Computed values

An unsupported (11-20) film with a thickness of 1.05 nm, made of Pd₂Al₃ (P-3m1) (5-atomic-layer-thick film) was studied in r2SCAN (remark: not checked against measurements), where its formation energy per atom relative to the parent bulk crystal at 0 K equals 0.281 eV per atom and its (E − E_bulk)/A at 0 K (A the nominal surface area) equals 1.49 J/m².

A free-standing wire, 2.15 nm across and running along [110], of Ir (Fm-3m) (69-atom repeat unit) was studied in RPBE on rescaled r²SCAN geometries (remark: not checked against measurements), where its formation energy per atom relative to the parent bulk crystal at 0 K equals 0.410 eV per atom and its (E − E_bulk)/A at 0 K (A the nominal surface area) equals 2.42 J/m².

An unsupported (110) film with a thickness of 0.73 nm, made of Ta₂Si (I4/mcm) (7 atomic planes, both surfaces ending in Ta 0.75 Å above the adjacent Si plane as cut) was studied in RPBE on rescaled r²SCAN geometries (remark: not checked against measurements), where its energy per atom relative to the bulk crystal at 0 K (excess atoms referenced to diamond-structure Si) equals 0.521 eV per atom and its E_excess/A_nominal at 0 K (surplus atoms vs. diamond Si) equals 1.86 J/m².

An unsupported (100) film with a thickness of 0.8 nm, made of AuAl₂ (Fm-3m) (5-layer slab, Al-terminated on both sides) was studied in r2SCAN (remark: not checked against measurements), where its excess energy with respect to bulk at 0 K with metallic aluminum as the reference for surplus atoms equals 0.474 eV per atom and its nominal-area surface energy γ (0 K, excess atoms at the chemical potential of bulk Al metal) equals 1.69 J/m².

Within PBEsol on rescaled r²SCAN geometries, an unsupported (100) film with a thickness of 1.68 nm, made of PdSi (Pnma) (24 atomic planes, both surfaces ending in Si 0.97 Å above the adjacent Pd plane as cut) (remark: not checked against measurements) is found to have a formation energy per atom relative to the parent bulk crystal at 0 K of 0.196 eV per atom and a (E − E_bulk)/A at 0 K (A the nominal surface area) of 1.80 J/m².

Within PBEsol on rescaled r²SCAN geometries, a free-standing 1.32 nm thick (100) film of TaN (Fm-3m) (6 atomic layers) (remark: not checked against measurements) is found to have a formation energy per atom relative to the parent bulk crystal at 0 K of 0.103 eV per atom and a (E − E_bulk)/A at 0 K (A the nominal surface area) of 1.03 J/m².

Within RPBE on rescaled r²SCAN geometries, a free-standing wire, 0.75 nm across and running along [001], of Al₃Ti (I4/mmm) (D0₂₂ structure, 24 atoms per repeat, Al₁₈Ti₆) (remark: not checked against measurements; partly reconstructed from the ideal cut) is found to have a formation energy per atom relative to the parent bulk crystal at 0 K of 0.901 eV per atom and a (E − E_bulk)/A at 0 K (A the nominal surface area) of 1.68 J/m².

An unsupported (100) film with a thickness of 0.51 nm, made of ScAl (Pm-3m) (3-layer slab, Al-terminated on both sides) was studied in r2SCAN (remark: not checked against measurements), where its excess energy with respect to bulk at 0 K with metallic aluminum as the reference for surplus atoms equals 0.632 eV per atom and its nominal-area surface energy γ (0 K, excess atoms at the chemical potential of bulk Al metal) equals 1.33 J/m².

Within r2SCAN, a free-standing wire, 1.05 nm across and running along [110], of PtAl₂ (Fm-3m) (21-atom Al₁₄Pt₇ repeat unit) (remark: not checked against measurements; partly reconstructed from the ideal cut) is found to have a formation energy per atom relative to the parent bulk crystal at 0 K of 0.608 eV per atom and a (E − E_bulk)/A at 0 K (A the nominal surface area) of 1.49 J/m².

An unsupported (110) film with a thickness of 2.27 nm, made of MoSi₂ (I4/mmm) (10-atomic-layer-thick film) was studied in RPBE on rescaled r²SCAN geometries (remark: not checked against measurements), where its formation energy per atom relative to the parent bulk crystal at 0 K equals 0.152 eV per atom and its (E − E_bulk)/A at 0 K (A the nominal surface area) equals 2.02 J/m².

Within PBEsol, an unsupported (111) film with a thickness of 0.2 nm, made of Ni (Fm-3m) (thickness of 1 atomic plane) (remark: not checked against measurements) is found to have a formation energy per atom relative to the parent bulk crystal at 0 K of 1.497 eV per atom and a (E − E_bulk)/A at 0 K (A the nominal surface area) of 2.31 J/m².

An unsupported (0001) film with a thickness of 3.92 nm, made of Ta₂N (P-3m1) (24 atomic planes, both surfaces ending in Ta 1.26 Å above the adjacent N plane as cut) was studied in PBEsol on rescaled r²SCAN geometries (remark: not checked against measurements), where its formation energy per atom relative to the parent bulk crystal at 0 K equals 0.135 eV per atom and its (E − E_bulk)/A at 0 K (A the nominal surface area) equals 3.20 J/m².